DFT-LDA run on NaBiTi₂O₆ in P4mm, tetragonal, neutral vacancy on the Ti sublattice, 40-atom supercell, referenced to the pure elements (remark: doubtful: it includes the strain energy of another functional's geometry) finished: E_form = 12.14 eV
HSE run on Y₅HfN₆ in C2/m, monoclinic, neutral vacancy on the Y sublattice (site 1 of 3), supercell of 36 atoms finished: average DOS within approximately ±0.4 eV of the Fermi level = 0.001 states/eV per atom
r²SCAN run on Y₅RhAu₄ in P4/mmm, tetragonal, neutral vacancy on the Y sublattice (site 2 of 3), supercell of 40 atoms finished: average outward displacement of the defect's nearest neighbors = 0.201 Å, max. displacement of host atoms = 0.410 Å
GGA-PBEsol run on Mo₂C in P3̄1m, trigonal, Pb-for-Mo substitution, sublattice concentration 1/18 finished: average DOS within approximately ±0.4 eV of the Fermi level = 0.598 states/eV per atom
SCAN run on HfFeNiSi₂ in I4̄m2, tetragonal, Sb-for-Si substitution, sublattice concentration 1/10 finished: average DOS within approximately ±0.4 eV of the Fermi level = 0.538 states/eV per atom
TM run on Pd₄Te in Fdd2, orthorhombic, (0 1 0) facet, 6.6 Å slab finished: computed band gap = 0.00 eV
B3PW91 run on NaLiMg4In2Se8 in Pm finished: median of the energy distribution of optical transitions = 7.154 eV
r²SCAN run on Ga₂Al₂Te₃Se₃ in P1, triclinic finished: atomic volume = 28.4 Å3/atom
N12 run on La3NOS2 in C2/m finished: electron effective mass = 1.24 m₀
r²SCAN run on CaMgLaAg in P4mm, tetragonal, (1 1 0) facet, 8.0 Å slab finished: average nearest-neighbor distance ⟨dNN⟩ = 3.192 Å, film thickness t from the outermost nuclear positions = 5.417 Å, shortest nearest-neighbor distance = 3.037 Å
HSE run on Ba3ScHf2O9 in P-3m1, neutral N interstitial, 30-atom cell, from the pure elements (remark: doubtful: it includes the strain energy of another functional's geometry) finished: E_form = 0.86 eV
PET-OMat-S+D3(BJ) (machine-learned potential) run on CaCdI₄ in C2/m, monoclinic, Te-for-I substitution (next to 1 Ca and 2 Cd), sublattice concentration 1/24 finished: substitutional energy = 1.92 eV
HSE run on AuZn in P2₁3, cubic, (0 0 1) facet, 5.0 Å slab finished: computed band gap = 0.00 eV; vs experiment: bulk AuZn (CsCl type, Pm-3m): band gap = 0 eV (a metal, no gap)
WC run on HfTiN₂ in I4₁/amd, tetragonal, neutral vacancy on the Hf sublattice, supercell of 32 atoms finished: average DOS within approximately ±0.4 eV of the Fermi level = 0.374 states/eV per atom
vdW-DF3-opt2 run on WPd3, (100) film, about 9 Å thick ({0001} on the underlying hexagonal axes) finished: electron work function = 5.36 eV
HSE run on Pb₅S₂SeTe₂ in C2/m, monoclinic, (0 1 0) facet, 4.4 Å slab finished: average nearest-neighbor distance ⟨dNN⟩ = 2.811 Å, film thickness t from the outermost nuclear positions = 2.587 Å, shortest nearest-neighbor distance = 2.701 Å
vdW-DF2 run on Mg₂GeSi₂O₈ in C2/m, monoclinic, neutral antisite Ge on the Mg sublattice, supercell of 26 atoms finished: computed largest energy gap near the Fermi level = 1.881 eV, computed energy of the lowest unoccupied state relative to the highest occupied state = 1.881 eV
HSE run on Ba₃ScTi₂O₉ in P3̄m1, trigonal, neutral vacancy on the Ti sublattice, 30-atom supercell, referenced to the pure elements (remark: doubtful: it includes the strain energy of another functional's geometry) finished: E_form = 14.37 eV
optPBE-vdW run on YScZn₆ in P4/mmm, tetragonal, neutral vacancy on the Zn sublattice (next to 2 Sc, 4 Y and 8 Zn), 32-atom supercell, referenced to the pure elements (remark: doubtful: it includes the strain energy of another functional's geometry) finished: E_form = 1.51 eV
r²SCAN run on MgRuIrSn in F-43m, (110) surface, 4.4 Å film finished: average DOS within approximately ±0.2 eV of the Fermi level = 1.032 states/eV per atom
SCAN+rVV10 run on CoNi₂InSb in P6̄m2, hexagonal (remark: doubtful: it includes the strain energy of another functional's geometry) finished: E_f = -0.01 eV per atom
GGA-PBEsol run on Hf₂Te₃ in R3̄, rhombohedral, P-for-Te substitution, sublattice concentration 1/18 finished: average DOS within approximately ±0.4 eV of the Fermi level = 0.452 states/eV per atom
GGA-PBEsol run on UAs₂ in Pnma, orthorhombic, (0 1 0) facet, 5.7 Å slab finished: average nearest-neighbor distance ⟨dNN⟩ = 2.681 Å, film thickness t from the outermost nuclear positions = 4.556 Å, shortest nearest-neighbor distance = 2.458 Å
r2SCAN+SOC run on Pt10GeSi4 in C2/m finished: average DOS within approximately ±0.4 eV of the Fermi level = 0.261 states/eV per atom